Simulation summary

Within transition-state theory on rev-vdW-DF2//r²SCAN+rVV10, the reaction CH3* → CH2* + H* (decomposition of an adsorbed fragment; the group's H moves to a surface P atom that is three or more bonds from its site, and its C atom bonds to a surface In atom that is two bonds from its site) at two bonded surface atoms (In-CH3 and P-H) on otherwise uncovered (110) surface of InP (1.47 nm² slab cell) (remark: r2SCAN+rVV10 missed its lab check on barriers) is found to have a log10(k/s⁻¹) at 400 °C of -6.6, a log10(k/s⁻¹) at 550 °C of -3.2 and a log10(k/s⁻¹) at 700 °C of -0.7.

the 2-electron reduction of aqueous [GeCl3(OH)2]⁻ to [GeCl3]⁻ with uptake of 2 H⁺ and loss of 2 H2O was studied in r²SCAN-D4/SMD//B3LYP-D4 with no outer waters (remark: the same calculation in ωB97M-V/SMD missed its lab check; the method's mean absolute error on like measurements is 0.26 V), where its standard electrode potential vs SHE equals 0.03 V.

Within r²SCAN with semicore states, an In atom (bonded to 6 O at 2.08 to 2.41 Å) in amorphous 2:1:3 indium-gallium-zinc oxide (non-defective cell, melt-quench realization 3) (remark: such values missed their lab check, which had only other elements; a learned potential made the glass) is found to have a ¹¹⁵In nuclear quadrupole coupling constant (C_Q) of 207 MHz.

Sb on P's site in zinc-blende BP in F-43m (neutral) was studied in PBEsol (partly with r²SCAN force constants) + T-matrix (remark: not checked against measurements), where its lowest frequency of resonant phonon scattering, identified from phase shifts, sharp or broad equals 4.4 THz.

Within rev-vdW-DF2, an ordered monolayer of the phosphonic acid C12H27O3P (R-PO(OH)2 → RPO3* + H2, R = dodecyl) on uncoated NiAl(110) substrate (3.46 molecules/nm², 2 per cell) (remark: the molecules pull a cation off the surface, and may etch it) is found to have a no. of gauche bonds in tails of 0 per cell, a number of adsorbate–surface bonds averaged over the molecules of 3.5 per molecule, an avg. bond length, adsorbate O to substrate Al of 1.83 angstrom and a bond distance between the adsorbate O and the surface Ni of 2.18 angstrom.

The band of the bend of OH bonded to Si (mixed with the Si-O stretch of OH bonded to Si; motion of the slab's own bonds; the 3rd highest in wavenumber of 3 such; 2 modes per cell) at the reacting site before the step O-H* + SiMe3(OMe) → O-SiMe2(OMe)* + CH4 on amorphous SiO2 with 4.1 OH/nm² (lateral cell size 1.5 nm²) was studied in r²SCAN+rVV10 (remark: one small patch, and a learned potential made the glass), where its weight of the assigned motion in the band equals 59 %.

Within LAK on r²SCAN geometries, a Ga atom (neighbours O at 1.83, 1.85 and 1.93 Å; nearest metal Zn at 2.96 Å; 1.9 Å from the defect) with the most spin in its sphere at an O vacancy holding one H (charge 0; as H on metal; the missing O was bonded to 2 Ga and 1 Zn; nearest metals Ga at 1.7 Å, Ga at 1.9 Å, Zn at 2.0 Å, Zn at 3.1 Å and Ga at 3.3 Å) in non-crystalline Ga-Zn oxide of metal composition Ga:Zn = 2:1 (remark: not checked against measurements; a learned potential made the glass; it may ionize in a larger cell; the isotropic part lacks core polarization; this form is never the stable one in HSE06) is found to have a ⁶⁹Ga isotropic hyperfine coupling constant of 3076 MHz, a smallest-magnitude principal value of the ⁶⁹Ga hyperfine tensor of 2991 MHz, a ⁶⁹Ga hyperfine principal value (intermediate in magnitude) of 2993 MHz and a largest-magnitude principal value of the ⁶⁹Ga hyperfine tensor of 3244 MHz.

Within PW6B95-D3(BJ)//ωB97X-D3(BJ), the insertion reaction SiHCl3 + GeH2 → GeH2ClSiHCl2 in the gas phase is found to have an enthalpy change from reactants to products at 298 K of -142.4 kJ mol⁻¹.

Within PBEsol on HSE06 geometries, Be(Ga)–Mn(Ga) in wurtzite gallium mononitride in P63mc, No. 186 (charge -1, spin 2, about Cs symmetry, nucleus: Ga with 4 N at 1.92 to 1.96 Å, 3.23 Å from the atom with the most spin, mean of 2 alike) is found to have a ⁶⁹Ga nuclear quadrupole coupling eQV_zz/h of -4.98 MHz and a Voronoi atomic spin population ρ of 0.012 electrons.

Within RPBE//r²SCAN+rVV10, the ligand transfer F* + AlCl2(CH3) → Cl* + AlFCl(CH3), which hands Cl to a top Sn atom (originally bonded to 5 O and 1 F) on surface-fluorinated rutile-type SnO2(110) with an areal F density of 9.3 nm⁻² (lateral cell area of 1.29 nm²) (remark: not checked against measurements; sensitive to the slab's thickness) is found to have a binding energy of the reactant on the surface before reaction (negative if bound) of -0.13 eV, a ΔE_rxn (separated reactants → adsorbed products, before desorption) of -0.32 eV and a reaction energy from the separated reactants to the separated products, in the surface's lowest form found of -0.31 eV.

Fe on Si's site in 3C-SiC in F-43m (3C polytype, charge -1, spin 5/2, about Td symmetry, nucleus: Si with 4 C at 1.88 to 1.89 Å, 4.35 Å from the atom with the most spin, mean of 6 alike) was studied in DD-PBE0 on HSE06 geometries, where its Voronoi atomic spin population ρ equals 0.000 electrons.

Within r²SCAN+rVV10//rev-vdW-DF2, *RuCl4 → *RuCl3 + *Cl on Ru(0001) predosed with hydrogen to 11.8 atoms nm⁻² (simulation cell of 1.02 nm² in the surface plane) (remark: the same calculation in rev-vdW-DF2 missed its lab check on clean surfaces' barriers; may be bound too weakly, as this method favours another spin) is found to have an energy barrier for the surface reaction from the adsorbed initial state of 0.41 eV, an apparent activation barrier, referenced to the gas-phase reactant of -4.04 eV and a change in apparent activation energy relative to the clean surface, both measured from the gas phase of 2.40 eV.

Within TASK, substitutional C on an O site near the amorphous HfO2/amorphous In2O3 interface (6.4 angstroms inside the In2O3 (amorphous) from interface 1) (remark: one site in one model; a metastable level in HSE06; the glass itself may hold the carrier; includes a wider rearrangement of the stack; an unsure charge correction; the same calculation in HSE06 missed its lab check) is found to have an E_t − E_v (+5/+4), a-In2O3 of 0.73 eV.

Within r2SCAN, Nb-doped Σ3 (112)[1-10] symmetric tilt grain boundary of fcc Ir (area per solute atom of 0.72 nm²) (remark: not checked against measurements) is found to have a segregation energy to the free surface, referenced to a substitutional solute in bulk Ir, without solute migration to another surface site after cleavage (negative favours segregation) of 0.13 eV.

Within r2SCAN, Ca(Al)–Ti(Al) in wurtzite aluminium nitride (lowest-energy configuration for each charge state) (remark: its two charges lie on unlike sites or axes; not checked against measurements) is found to have a (0/+) donor level above the valence band of 0.13 eV, a pressure coefficient of the energy separation from the VBM up to the (+1/0) level of 0 meV/GPa and a pressure derivative of the (+1/0) level depth below the conduction-band minimum of 42 meV/GPa.

2H-MoS2 (P63/mmc) with Ru on 4.17% of the Mo sites (7.7×10²⁰ cm⁻³) (bulk layered crystal, periodic array of neutral dopants, at the undoped r2SCAN+rVV10 lattice, site symmetry mm2, no spin-orbit coupling) was studied in TASK on r²SCAN+rVV10 geometries (remark: not checked against measurements; another form is close in energy, and other methods may prefer it), where its calculated lowest unoccupied minus highest occupied band energy in the doped supercell over the k-point set equals 0.461 eV.

Within HSE06+D3(BJ)//r²SCAN+rVV10, one adsorbed chromium atom on a dimerized Si(100)-(2×1) surface whose dimer atoms each carry a single chlorine atom (remark: the same calculation in r2SCAN+rVV10 missed its lab check on metal adatoms; the adatom is metastable, as it's lower once it enters or rearranges the surface; may depend on the cell and k-mesh) is found to have an E_ad, free-atom reference (negative for exothermic adsorption) of -2.023 eV.

Hf(Si)–O(i) in β-trisilicon tetranitride in P63/m, No. 176 (charge -1, spin 1/2, about C1 symmetry, nucleus: Hf with 4 N at 1.99 to 2.08 Å and 1 O at 2.04 Å, part of the defect, 2.04 Å from the atom with the most spin) was studied in r²SCAN on HSE06 geometries (remark: this charge is never the stable one; the isotropic part lacks core polarization), where its Hf-177 isotropic HFCC equals -27.5 MHz and its ¹⁷⁷Hf dipolar HFC A_dip (A∥ = A_iso + 2A_dip) equals 1.65 MHz.

Within rev-vdW-DF2, the reaction Rh(acac)3* → Rh(acac)2* + acac* on Rh(211) precovered with 11.2 B per nm² (1.78 nm² cell, acac: acetylacetonate) (remark: this method missed its lab check on clean surfaces' barriers; DFT didn't follow the whole path; the clean surface's value is doubtful) is found to have a change in apparent activation energy relative to the clean surface, both measured from the gas phase of 0.49 eV.

Within PBEsol ΔSCF on r²SCAN+rVV10 geometries, a surface Ti atom (bonded to 8 Si, and to Si of the adsorbate; level with the adsorbate-free surface's top heavy atom; one of 2 alike) beside reacted SiI4 (split into Si (on Si and Ti) and 4 × I (on Ti)) on bare, unpassivated (001) surface of the C54 polymorph of TiSi2 (adsorbed at a surface density of 0.64 × 10¹⁴ per cm²) (remark: its lab check passed, but had no case like this; the thin slab distorts; the surface is metastable, as it has a lower form; its calibration, in a metal, may not carry over; other products may be lower) is found to have a Ti 2p3/2 core-level binding energy (CLBE, Fermi-level reference, aligned to one measured peak) of 453.88 eV.

a single Al adatom on graphene under 1.5% of biaxial tension was studied in transition-state theory on PBEsol with r²SCAN+rVV10's prefactor (remark: the same calculation in r2SCAN+rVV10 missed its lab check on barriers; only a scale, as the barrier is under 3 kT), where its k_hop per path along the easiest direction (T = 400 °C) equals 1.9e+11 s⁻¹.

wurtzite GaN with Lu on 33.3% of the cation sites ((0001) film at +1% biaxial strain, one quasi-random Ga32Lu16N48 cell, lowest unconstrained path found for polarization reversal in 48 formula units) was studied in r2SCAN (remark: not checked against measurements), where its ΔE_sw (switching barrier) equals 66.1 meV per formula unit.

An O atom (bonded to 3 In; 2.33 Å from the defect) at interstitial H (charge -1; as H on metal; nearest metals Ga at 1.6 Å, In at 2.3 Å, In at 3.0 Å, Ga at 3.4 Å and In at 3.5 Å) in non-crystalline In-Ga oxide of metal composition In:Ga = 3:1 was studied in LAK on r²SCAN geometries (remark: such values missed their lab check; a learned potential made the glass; usually not the lowest form at this charge; includes a lasting rearrangement of the glass), where its ¹⁷O QCC (C_Q) equals 5.85 MHz.

Within rev-vdW-DF2, 5-layer WS2 in the AbA-BcB-CbC-BcB-CbC stacking order (site order: bottom to top, uppercase = anion) (remark: not checked against measurements; this method probably binds layers somewhat too strongly) is found to have a binding energy per interface between layers of 22.79 meV/Å².